intermetallic NiPdIn4 [P4/mmm, tetragonal] was studied in MS2, where its PdIn2–NiIn2 mixing energy (Fm-3m endmembers as reference) equals 2.985 meV/atom.